DFT results

Ba₂ZrSnO₆ in P4/mmm, +2% uniaxial strain along [110]; MACE-MPA-0 (machine-learned potential); V/N: 15.2 A^3/atom
ilmenite-type ZnGeO3 in R-3; DFT (PBE); V/N: 10.3 A^3/atom
Ga₂AlP₂As in P3m1; DFT (r2SCAN); V/N: 21.1 A^3/atom
EuAl₂Se₄ in Cccm; PBE+U; V/N: 27.3 A^3/atom